We ran DFT (r2SCAN) on LuFeC2 (space group Amm2) (remark: the magnetic order is undecided) and found that its magnetic moment per atom is 0.4 μB/atom. We ran HSE06+D3 on BaWN3 (space group P2_1/c) and found that its magnetic moment per atom is 0.0 μB/atom. When Ta2Mo (space group I4/mmm) is calculated with DFT (r2SCAN), the magnetic moment per atom is 0.0 μB/atom. We ran DFT (r2SCAN) on K3GaS3 (space group P2_1/c) and found that its magnetic moment per atom is 0.0 μB/atom.